Calculated properties

Within r²SCAN, cubic CdTe (space group F4̄3m, no. 216) (compressed along the [110] axis, cell otherwise free to relax) (remark: past the first instability in r2SCAN) is found to have a shortest Cd–Te bond length at peak stress among bonds present in the unstrained crystal of 2.79 Å and a d_max(Cd–Te) at peak stress over pairs that are neighbors at zero strain of 2.83 Å.